{"compound": "K₃BiO₃", "space_group": "No. 198", "system": "gap: G0W0", "method": "the Bethe-Salpeter equation (on r2SCAN's bands, from G0W0's gap)", "calculated first bright exciton energy (based on the G0W0 gap) [eV]": 4.26}
{"compound": "HfGe2O6", "space_group": "C2/c", "method": "the Bethe-Salpeter equation (on r2SCAN's bands, from G0W0's gap)", "calculated first bright exciton energy (based on the G0W0 gap) [eV]": 6.53}
{"compound": "strontium orthogermanate", "space_group": "No. 14", "method": "the Bethe-Salpeter equation (on r2SCAN's bands, from G0W0's gap)", "calculated first bright exciton energy (based on the G0W0 gap) [eV]": 5.95}
{"compound": "Rb₂AlH₂F₃", "space_group": "No. 65", "system": "gap: G0W0", "method": "the Bethe-Salpeter equation (on r2SCAN's bands, from G0W0's gap)", "calculated first bright exciton energy (based on the G0W0 gap) [eV]": 6.54}
{"compound": "Sr₃Lu₄O₉", "space_group": "No. 155", "method": "the Bethe-Salpeter equation (on r2SCAN's bands, from G0W0's gap)", "calculated first bright exciton energy (based on the G0W0 gap) [eV]": 4.78}
{"compound": "NdHBr₂", "space_group": "No. 194", "method": "the Bethe-Salpeter equation (on r2SCAN's bands, from G0W0's gap)", "remark": "4f levels left out", "calculated first bright exciton energy (based on the G0W0 gap) [eV]": 5.15}
{"compound": "yttrium oxyorthogermanate", "space_group": "No. 15", "method": "the Bethe-Salpeter equation (on r2SCAN's bands, from G0W0's gap)", "calculated first bright exciton energy (based on the G0W0 gap) [eV]": 6.15}
{"compound": "Ca4Ta6O19", "space_group": "I23", "method": "the Bethe-Salpeter equation (on r2SCAN's bands, from G0W0's gap)", "calculated first bright exciton energy (based on the G0W0 gap) [eV]": 4.43}
{"compound": "LiInGe₂O₆", "space_group": "No. 15", "method": "the Bethe-Salpeter equation (on r2SCAN's bands, from G0W0's gap)", "calculated first bright exciton energy (based on the G0W0 gap) [eV]": 5.08}
{"compound": "wolframite indium tantalate", "method": "the Bethe-Salpeter equation (on r2SCAN's bands, from G0W0's gap)", "calculated first bright exciton energy (based on the G0W0 gap) [eV]": 5.30}
{"compound": "Ba₃Sc₄O₉", "space_group": "No. 166", "method": "the Bethe-Salpeter equation (on r2SCAN's bands, from G0W0's gap)", "calculated first bright exciton energy (based on the G0W0 gap) [eV]": 5.29}
{"compound": "Na₂TiTeO₆", "space_group": "No. 146", "method": "the Bethe-Salpeter equation (on r2SCAN's bands, from G0W0's gap)", "calculated first bright exciton energy (based on the G0W0 gap) [eV]": 4.22}